crystal  symmetry  functional  average electron effective mass [m_0]
ScInAlN₃  P3̄m1  r2SCAN+SOC  0.48